DFT results

[r²SCAN] RbGeSiH (P3m1): atomic volume = 22 Å3/atom
[r²SCAN+rVV10] Ir3Te4 (C2/m): atomic volume = 22 Å3/atom
[r²SCAN+rVV10] PdTl2H4 (I4/mmm, #139): theoretical VBM–CBM gap = 0.0 eV
[phonons alone in r²SCAN, at 300 K] LiPdZn2 (Fm-3m, #225): electronic mean free path ℓ at T = 300 K calculated with r²SCAN = 12.7 nm
[HSE] Ag3CuBr4 (P-43m, #215): theoretical VBM–CBM gap = 2.1 eV
[isotropic Eliashberg theory in PBEsol] YbPtSn (P-62m, #189): superconducting transition temperature from isotropic Eliashberg theory = 0.0 K
[r²SCAN+rVV10] SrPb2I6 (P-31m, #162): ε(0) = 11
[r²SCAN+rVV10] LaTh2B2C3 (Pm, #6), treated as non-magnetic: theoretical VBM–CBM gap = 0.0 eV
[r²SCAN] Y3Sc2Ge3 (Cm): density ρ = 5.15 g/cc, energy relative to competing phases = 22 meV atom⁻¹, cohesive energy Ec = 4.91 eV atom⁻¹, electronic density of states at the Fermi level N(EF) = 0.51 per eV per atom
[r²SCAN, from the optical spectrum] LiHg3 (P63/mmc, #194): Drude plasma frequency = 6.58 eV
[r²SCAN+rVV10] Nb5As2I8 (C2/m, #12): density ρ = 5.72 g/cc, cohesive energy Ec = 4.05 eV atom⁻¹, electronic density of states at the Fermi level N(EF) = 0.208 per eV per atom
[r²SCAN] SmHfN2Cl (P3m1): energy relative to competing phases = 97 meV atom⁻¹
[vdW-DF3-opt2] CsTaNbTe4 (Pmm2): total magnetic moment per atom = 0.0 μB per atom
[r²SCAN] Ti2TcB2 (P4/mbm, #127): total magnetic moment per atom = 0.0 μB per atom
[r²SCAN+rVV10] cubic CaZrF6 (Fm-3m): E_form = -4.1 eV atom⁻¹
[GGA-PBEsol] NbRe (Pm-3m, #221): logarithmically averaged phonon energy ħω_log = 21.4 meV, twice the first moment of the Eliashberg function α²F(ω) = 79 meV²